{"formula": "S-decorated O vacancy near the interface of amorphous HfO2 on amorphous InGaZnO4", "case": "at a depth of 0.0 Å in amorphous HfO2 from interface 1", "xc": "r2SCAN meta-GGA", "remark": "one site in one model; includes a wider rearrangement of the stack; a lower structure may be missing; the defect moves or rebonds away from this site; not checked against measurements", "dissociation energy for release of a free S atom, E_F = E_VBM of a-InGaZnO4 [eV]": 8.20, "S binding energy with E_F at midgap of a-InGaZnO4 (free-atom reference, positive = bound) [eV]": 5.18}
{"formula": "reaction Rh(MeCp)(chd)(g) + 12 O2(g) → Rh(s) + 12 CO2(g) + 15/2 H2(g)", "case": "chd: 1,3-cyclohexadiene", "xc": "ωB97M(2) with measured sublimation enthalpies", "remark": "the same calculation in ωB97M-V missed its lab check", "ΔH_r at 298 K [eV]": -49.87}
{"formula": "amorphous In-Ga-Zn oxide (In:Ga:Zn = 1:4:1)", "case": "O atom (bonded to 2 In, 1 Ga and 1 Zn at 1.88 to 2.27 Å), defect-free, quenched sample 7", "xc": "r2SCAN with semicore states", "remark": "such values missed their lab check; a learned potential made the glass", "¹⁷O QCC (C_Q) [MHz]": 2.43}
{"formula": "solid Mn(C5H5)(C3F4)(CO)2 (C3F4 has SMILES FC(F)=C=C(F)F)", "case": "molecular crystal, space group P-1, Z = 2 in the primitive cell", "xc": "rev-vdW-DF2", "Mn-C bond length (avg.) [Å]": 2.036, "nearest F–H distance between neighboring molecules [Å]": 2.41, "nearest O–H distance between neighboring molecules [Å]": 2.45, "nearest O–C distance between neighboring molecules [Å]": 3.14, "nearest Mn–F distance between neighboring molecules [Å]": 4.17}
{"formula": "Al7InN8", "sg": "Cm, monoclinic", "case": "P at the Al position, ordered alloy, Wyckoff position 2a, coordinated by 4 N at an average distance of 1.91 Å", "xc": "HSE06 hybrid DFT", "remark": "a charge may not be stable; the host's gap may be too narrow", "(0/−2) CTL above the VBM [eV]": 4.28, "(0/−2) CTL below the CBM [eV]": 0.26}
{"formula": "initially bare rutile GeO2(110), after replacing 0.9 O per nm² by S", "case": "reaction O(surface) + H2S(g) → S(surface) + H2O(g), 1.07 nm² surface cell", "xc": "r2SCAN+rVV10", "remark": "not checked against measurements; sensitive to the slab's thickness", "mean ΔE_rxn from zero up to this coverage [eV]": -0.01}
{"formula": "polar orthorhombic Hf0.5Zr0.5O2 (space group Pca2_1) with 6.25% of the cations replaced by La and 3.12% of the anions replaced by Cl", "case": "unstressed, disorder represented by a single Hf15Zr15La2O62Cl2 quasirandom cell", "xc": "r2SCAN+rVV10", "effective coordination number of lanthanum": 6.8, "average bond length l_av of La [Å]": 2.412, "effective coordination number of hafnium": 6.6, "average bond length l_av of Hf [Å]": 2.141, "effective coordination number of zirconium": 6.5, "average bond length l_av of Zr [Å]": 2.148}
{"formula": "amorphous In-Zn mixed oxide with a molar In-to-Zn ratio of 1:5", "case": "O atom (neighbours Zn at 2.00 Å (which has 4 O), Zn at 2.00 Å (3 O), Zn at 2.14 Å (4 O), In at 2.22 Å (6 O); 3.25 Å from the defect) at an O vacancy (charge 0; the missing O was bonded to 4 Zn; nearest metals Zn at 1.6 Å, Zn at 1.8 Å, Zn at 1.8 Å, Zn at 2.2 Å and Zn at 2.7 Å)", "xc": "r2SCAN meta-GGA", "remark": "such values missed their lab check; a learned potential made the glass; it may ionize in a larger cell", "¹⁷O QCC (C_Q) [MHz]": 0.81, "electric-field-gradient (EFG) asymmetry η": 0.49}
{"formula": "O at a subsurface interstitial site of Ru(10-11)", "case": "7 O adatoms per cell (10.6 nm⁻²), the most weakly bound one moved to its preferred site between 2.15 and 4.3 Å deep while the rest remain adsorbed", "xc": "rev-vdW-DF2", "remark": "this method missed its lab check on pure metals", "energy relative to the adsorbed state O* [eV]": 2.80}
{"formula": "elementary step CH3NC(CH2)NCH3* → CH3NCNCH3* + CH2* over the Si termination of CoSi2(111) in the presence of preadsorbed chlorine (5.4 atoms/nm²)", "case": "surface cell area 1.12 nm²", "xc": "r2SCAN+rVV10//rev-vdW-DF2", "remark": "not checked against measurements; the surface itself rearranges; the layer rearranges into a lower form than its reference; the layer has a lower arrangement that the search missed", "reaction energy for separately adsorbed reactants and products [eV]": -0.39}
{"formula": "alpha-quartz silica", "case": "S at the O position paired with the H interstitial, total magnetic moment 0 μB for q = +1 and 1 μB for q = 0, metastable configuration at q = 0", "xc": "HSE06 hybrid DFT", "remark": "one charge is never the lowest (negative U); from an extrapolated curve; such values missed their lab check", "relaxation energy in charge state 0, from the equilibrium geometry of charge state +1 [eV]": 2.29}
{"formula": "clean W(110)", "case": "N atom (bonded to 2 C and Ti) of intact adsorbed Ti(NMe2)4, 0.88 nm⁻² coverage", "xc": "r2SCAN ΔSCF on r2SCAN+rVV10 geometries", "remark": "its lab check passed, but had no case like this; at best metastable, as a reacted form is lower; the hole is probably overscreened in this small cell; a charge-transfer final state, so the main line may lie higher", "N 1s binding energy (referenced to the Fermi level, calibrated to one measured line) [eV]": 397.92}
{"formula": "clean Pt(111)", "case": "reaction OH* → O* + H* (ligand's decomposition on a metal; following H2O → OH* + H), 1.07 nm² surface cell", "xc": "transition-state theory on r2SCAN+rVV10", "remark": "not checked against measurements; its electronic state is in doubt", "log10 of k in 1/s for the activated step at a temperature of 100 °C": 0.5, "log10 of k in 1/s for the activated step at a temperature of 200 °C": 3.1, "log10 of k in 1/s for the activated step at a temperature of 300 °C": 4.9, "log10 of k in 1/s for the activated step at a temperature of 400 °C": 6.1}
{"formula": "hexagonal lanthana", "case": "Sb at the La position, charge -1, spin 1/2, about Cs symmetry, nucleus: La with 7 O at 2.34 to 2.77 Å, 4.03 Å from the atom with the most spin, mean of 2 alike", "xc": "r2SCAN on HSE06 geometries", "remark": "this charge is never the stable one; the isotropic part lacks core polarization", "¹³⁹La isotropic hyperfine coupling constant [MHz]": 25.2, "b(¹³⁹La) (A∥ = a_iso + 2b) [MHz]": 3.03}
{"formula": "3C-silicon carbide", "sg": "F-43m, cubic", "case": "interstitial Si, 3C polytype, charge +2, spin 1, about C3v symmetry, nucleus: C with 4 Si at 1.87 to 1.91 Å, 4.73 Å from the atom with the most spin, mean of 3 alike", "xc": "HSE06 hybrid DFT", "remark": "the ground state is unsure; the cell is far too small for this state", "smallest-magnitude principal component of the carbon-13 HFC tensor [MHz]": 10.1, "principal ¹³C hyperfine coupling constant of intermediate magnitude [MHz]": 10.2, "¹³C hyperfine tensor eigenvalue with the largest absolute value [MHz]": 10.3, "part of the ¹³C hyperfine constant a_iso due to core-electron spin polarization [MHz]": 0.49}
{"formula": "GaN (gallium nitride)", "case": "As at the N position paired with interstitial N, net spin moment: 0 μB for charge +3, 1 μB for charge +2", "xc": "r2SCAN meta-GGA", "remark": "it has rearranged away from the named sites; one charge is never the lowest (negative U); from an extrapolated curve; such values missed their lab check", "relaxation energy in charge state +2, from the equilibrium geometry of charge state +3 [eV]": 1.71}